DFT results

CV2, (10-10) film, about 10 Å thick by PBE → DOS within ~0.2 eV of E_F 0.848 states/eV per atom
CoNiAl2 (space group Pmc21), (010) surface, 14.8 Å film by revPBE → DOS within ~0.2 eV of E_F 0.586 states/eV per atom
Ta (space group Im-3m), (110) surface, 14.1 Å film by PBEsol → DOS within ~0.2 eV of E_F 1.325 states/eV per atom
Au3Bi (space group Pmmn), (100) surface, 11.6 Å film by revPBE (remark: doubtful) → DOS within ~0.2 eV of E_F 0.371 states/eV per atom
AuAgIn (space group R3m, rhombohedral) by LDA → DOS within ~0.2 eV of E_F 0.295 states/eV per atom, average band velocity magnitude at E_F 10.44 10⁵ m/s
Li2F (space group P-3m1, trigonal) by RPBE → DOS within ~0.2 eV of E_F 0.134 states/eV per atom
WSiC2 (space group R3m) by PBEsol → DOS within ~0.2 eV of E_F 0.395 states/eV per atom, average band velocity magnitude at E_F 3.427 10⁵ m/s
ThCr2Si2-type LaCo2P2 (space group I4/mmm, tetragonal), (101)-oriented surface, 10.6 Å thick by PBEsol → DOS within ~0.2 eV of E_F 0.795 states/eV per atom, largest atomic spin magnetic moment 0.000 μ_B
Zr (zirconium), (11-20)-cut slab, with a thickness of about 8 Å by r²SCAN → DOS within ~0.2 eV of E_F 0.969 states/eV per atom
Ti2HfCN2 (space group P-3m1, trigonal), (10-10)-oriented surface, 10.7 Å thick by optB88-vdW → DOS within ~0.2 eV of E_F 0.378 states/eV per atom
LaB5P (space group P4mm), (110) surface, 11.9 Å film by revPBE (remark: doubtful: the cells may differ in a second way, such as a distortion that only some of them made, so their differences needn't come from the stated change) → DOS within ~0.2 eV of E_F 0.120 states/eV per atom
Cu2SeBr (space group R3m, rhombohedral) by PBEsol → DOS within ~0.2 eV of E_F 0.514 states/eV per atom, average band velocity magnitude at E_F 3.923 10⁵ m/s
WTiO4 (space group Cmmm, orthorhombic), (010)-oriented surface, 10.3 Å thick by PBEsol → DOS within ~0.2 eV of E_F 0.654 states/eV per atom
1T-titanium(IV) selenide (space group P-3m1, trigonal), two-dimensional (2D) nanosheet, 3 monolayers by LDA (VWN) → DOS within ~0.2 eV of E_F 0.319 states/eV per atom
θ-tantalum(III) nitride, (11-20)-oriented surface, 8.8 Å thick by WC → DOS within ~0.2 eV of E_F 0.499 states/eV per atom
Hf2CSi (space group Imm2), (100) surface, 6.2 Å film by r²SCAN → DOS within ~0.2 eV of E_F 0.566 states/eV per atom
InAl6 (space group C2/m, monoclinic), (100)-oriented surface, 14.2 Å thick by PBE → DOS within ~0.2 eV of E_F 0.439 states/eV per atom
TiTaSi4 (space group Amm2, orthorhombic), (010)-oriented surface, 3.5 Å thick by r2SCAN+SOC → DOS within ~0.2 eV of E_F 0.859 states/eV per atom
TiNiSi2 (space group Pmn21), (100) surface, 9.5 Å film by LDA → DOS within ~0.2 eV of E_F 0.473 states/eV per atom
TiNbP2 (space group Imm2, orthorhombic), (100)-oriented surface, 6.6 Å thick by PBEsol → DOS within ~0.2 eV of E_F 0.994 states/eV per atom
AgAl (space group R-3m, rhombohedral), (0001)-oriented surface, 9.0 Å thick by r²SCAN (remark: doubtful) → DOS within ~0.2 eV of E_F 0.333 states/eV per atom
ordered FeS0.5Se0.5 (space group P21/m, monoclinic), two-dimensional (2D) nanosheet, number of layers: 1 by LDA (remark: doubtful) → DOS within ~0.2 eV of E_F 0.595 states/eV per atom
Ba3Al2Si2 (space group Immm, orthorhombic) by PBE → DOS within ~0.2 eV of E_F 0.460 states/eV per atom
Pt2Ni3 (space group C2/m, monoclinic), (001)-oriented surface, 8.4 Å thick by PBE → DOS within ~0.2 eV of E_F 1.624 states/eV per atom, spin polarization near the Fermi level -67.31 %, largest atomic spin magnetic moment 0.846 μ_B